DFT results

[DFT (r2SCAN)] Cr2SeO4F2 (C2/c): net spin moment = 0.0 μB/atom
[DFT (PBE)] Ag2PbTiO4 (I-4m2): net spin moment = 0.0 μB/atom
[WC] D023 MnPd3 (I4/mmm): net spin moment = 1.2 μB/atom
[DFT (r2SCAN)] PdNi (Pm-3m): net spin moment = 0.6 μB/atom
[PBE+U] Tl3Mn2F7 (I4/mmm): net spin moment = 0.0 μB/atom
[DFT-LDA] β-titanium tribromide, biaxial ε∥ = +2.4%, (0001) plane: net spin moment = 0.0 μB/atom
[DFT (PBE)] MnIr3 (Cmcm): net spin moment = 0.0 μB/atom
[DFT (PBEsol)] copper chromium disulfide (R3m), biaxial ε∥ = -2%, (0001) plane: net spin moment = 0.7 μB/atom
[revTPSS] MnZn3 (P6_3/mmc): net spin moment = 0.8 μB/atom
[DFT (PBEsol)] V3Fe3Co2 (P-4m2), -0.5% biaxial strain in the (001) plane: net spin moment = 1.0 μB/atom
[LAK] Co6AgNi (P-6m2): net spin moment = 1.5 μB/atom
[DFT (r2SCAN)] CaCu5-type lanthanum pentanickel, under 8 GPa pressure (remark: doubtful): net spin moment = 0.3 μB/atom